First-principles data

We ran HISS on the (110) CuSnSbSe₃ surface (No. 11) (thickness t = 10.7 Å) and found that its ionization potential (IP) is 5.35 eV.
When P substituting for S (next to 4 Hg) in Hg3ZnS2Se2 (Pmm2) (1 in 8) is calculated with WC, the computed E_LUMO − E_HOMO is 0.000 eV.